Computed values

compound & symmetry & system & functional & remark & result \\
\hline
In5Al2As4P3 & R3m & - & HSE & - & minimum optical phonon frequency ω$_{min}$ at the Γ point (imaginary modes negative) 30.40 1/cm \\
alpha-Al$_4$SiC$_4$ & - & +2.25% strain applied along the [11$\bar{2}$0] axis & GGA-PBEsol & - & minimum optical phonon frequency ω$_{min}$ at the Γ point (imaginary modes negative) 80.32 1/cm; average ε$_∞$ 8.010; mean long-wavelength refractive index 2.830 \\
Mn6 S1 Se2 Te3 & Pm, monoclinic & - & MACE-MPA-0 (machine-learned potential) & not the ground state & minimum optical phonon frequency ω$_{min}$ at the Γ point (imaginary modes negative) 37.40 1/cm \\
Cu1 Nb1 O3 & C2/m, monoclinic & -1% (001) biaxial strain & MACE-MPA-0+D3(BJ) (machine-learned potential) & - & minimum optical phonon frequency ω$_{min}$ at the Γ point (imaginary modes negative) 44.56 1/cm \\
Cu3Au2Sn & C2/m & - & HSE & - & minimum optical phonon frequency ω$_{min}$ at the Γ point (imaginary modes negative) 68.07 1/cm \\
Cu2ZrTe3 & C2/m & at 8 GPa & GGA-PBEsol & - & minimum optical phonon frequency ω$_{min}$ at the Γ point (imaginary modes negative) 40.92 1/cm \\
Bi1 Li1 Rb2 & Cmcm, orthorhombic & - & HSE & - & minimum optical phonon frequency ω$_{min}$ at the Γ point (imaginary modes negative) 38.93 1/cm \\
dihafnium silicide (Hf$_2$Si) & I4/mcm, tetragonal & +2.4% (001) biaxial strain & r²SCAN & - & minimum optical phonon frequency ω$_{min}$ at the Γ point (imaginary modes negative) 105.1 1/cm \\
Al2 Ga1 N4 Sc1 & Cmmm, orthorhombic & - & HSE & - & minimum optical phonon frequency ω$_{min}$ at the Γ point (imaginary modes negative) 186.6 1/cm \\
Ca2PtCu3 & R-3m & - & PET-OMat-S (machine-learned potential) & - & minimum optical phonon frequency ω$_{min}$ at the Γ point (imaginary modes negative) 98.60 1/cm \\
Ge1 Hf2 O8 Si1 & C222, orthorhombic & - & SevenNet-l3i5+D3(BJ) (machine-learned potential) & - & minimum optical phonon frequency ω$_{min}$ at the Γ point (imaginary modes negative) 70.09 1/cm \\
Cd4 S6 Se1 Zn3 & R3m, rhombohedral & P = 4 GPa & MACE-MPA-0 (machine-learned potential) & - & minimum optical phonon frequency ω$_{min}$ at the Γ point (imaginary modes negative) 19.55 1/cm \\
Zr2Au2GaAl & P-6m2 & - & GGA-PBEsol & - & minimum optical phonon frequency ω$_{min}$ at the Γ point (imaginary modes negative) -61.21 1/cm \\
Ag1 Ba1 Pd1 Sr1 & Amm2, orthorhombic & +2% (001) biaxial strain & HSE & - & minimum optical phonon frequency ω$_{min}$ at the Γ point (imaginary modes negative) 55.89 1/cm \\
In1 Mg1 Ni1 Rh1 & F$\bar{4}$3m, cubic & - & r²SCAN & - & minimum optical phonon frequency ω$_{min}$ at the Γ point (imaginary modes negative) 149.4 1/cm \\
WMoRh2 & Pmm2 & - & GGA-PBEsol & - & minimum optical phonon frequency ω$_{min}$ at the Γ point (imaginary modes negative) 83.28 1/cm; e-ph coupling constant 0.471; 300 K electron mean free path 6.919 nm \\
Ag1 Al1 F6 Rb1 & C2, monoclinic & - & PET-MAD-S 1.6 (machine-learned potential) & - & minimum optical phonon frequency ω$_{min}$ at the Γ point (imaginary modes negative) 41.68 1/cm \\
Ca4SbCl5 & Immm & - & BLYP & - & minimum optical phonon frequency ω$_{min}$ at the Γ point (imaginary modes negative) 18.39 1/cm \\
Mg2 Pb3 Se3 Te3 Zn1 & Cm, monoclinic & using the Mg$_2$ZnCd$_3$Se$_3$Te$_3$ cell parameters & PET-MAD-S 1.6 (machine-learned potential) & - & minimum optical phonon frequency ω$_{min}$ at the Γ point (imaginary modes negative) 32.25 1/cm \\
Ga4 Hg1 P4 S1 & R3m, rhombohedral & - & r²SCAN & - & minimum optical phonon frequency ω$_{min}$ at the Γ point (imaginary modes negative) 28.28 1/cm; average lattice thermal conductivity at 300 K 8.529 W/m-K; lattice thermal conductivity perpendicular to the c axis at 300 K 11.63 W/m-K; isotopically pure lattice thermal conductivity κ$_{pure}$ at 300 K, averaged over x, y and z 8.926 W/m-K \\
Ag1 In1 Zn1 Zr1 & P4mm, tetragonal & - & GGA-PBEsol & - & minimum optical phonon frequency ω$_{min}$ at the Γ point (imaginary modes negative) 85.89 1/cm \\
B1 Cu1 Nb1 & P$\bar{6}$2m, hexagonal & - & GGA-PBEsol & - & minimum optical phonon frequency ω$_{min}$ at the Γ point (imaginary modes negative) 167.3 1/cm; phonon-limited basal-plane resistivity at 300 K 201.8 μΩ-cm; phonon contribution to the c-axis resistivity at 300 K 44.23 μΩ-cm; e-ph coupling constant 0.623; 300 K electron mean free path 2.277 nm \\
Cd1 Se4 Te1 Zn4 & Imm2, orthorhombic & P = 2 GPa & MACE-MPA-0+D3(BJ) (machine-learned potential) & - & minimum optical phonon frequency ω$_{min}$ at the Γ point (imaginary modes negative) 16.97 1/cm \\
H5 Ir1 Sr2 & I4mm, tetragonal & +1.2% strain applied along the [001] axis & r²SCAN & - & minimum optical phonon frequency ω$_{min}$ at the Γ point (imaginary modes negative) 113.6 1/cm \\
Ir1 P1 Te1 & Pmn2$_1$, orthorhombic & - & PET-OMat-S+D3(BJ) (machine-learned potential) & - & minimum optical phonon frequency ω$_{min}$ at the Γ point (imaginary modes negative) 102.8 1/cm; average lattice thermal conductivity at 300 K 42.38 W/m-K; isotopically pure lattice thermal conductivity κ$_{pure}$ at 300 K, averaged over x, y and z 44.95 W/m-K \\
Cu1 Ir2 Zn3 & Cmmm, orthorhombic & - & HSE & - & minimum optical phonon frequency ω$_{min}$ at the Γ point (imaginary modes negative) 60.39 1/cm \\
CuAu-ordered CuInS2 & P-4m2 & +3% biaxial strain in the (110) plane & r²SCAN & - & minimum optical phonon frequency ω$_{min}$ at the Γ point (imaginary modes negative) 65.58 1/cm \\
Ag1 Eu1 Sn3 & I4mm, tetragonal & - & PET-OMat-S (machine-learned potential) & - & minimum optical phonon frequency ω$_{min}$ at the Γ point (imaginary modes negative) 22.81 1/cm \\
As2 Hg3 I2 & C2/m, monoclinic & P = 3 GPa & MACE-MPA-0+D3(BJ) (machine-learned potential) & - & minimum optical phonon frequency ω$_{min}$ at the Γ point (imaginary modes negative) 30.15 1/cm \\
epsilon-iron & - & shear strain of +2.25% between the [0001] and [1$\bar{1}$00] directions & GGA-PBEsol & - & minimum optical phonon frequency ω$_{min}$ at the Γ point (imaginary modes negative) 246.4 1/cm \\
CdHg2ZnTe4 & P3m1 & - & PET-OMat-S+D3(BJ) (machine-learned potential) & - & minimum optical phonon frequency ω$_{min}$ at the Γ point (imaginary modes negative) 15.13 1/cm \\
Au2 Ge1 S4 Zn1 & I$\bar{4}$2m, tetragonal & - & SG4 & - & minimum optical phonon frequency ω$_{min}$ at the Γ point (imaginary modes negative) -43.62 1/cm \\